We ran DFT-LDA on MoS₄Se₂W₂ (P-6m2, No. 187) (remark: doubtful: it includes the strain energy of another functional's geometry) and found that its E_f is -0.9 eV/atom.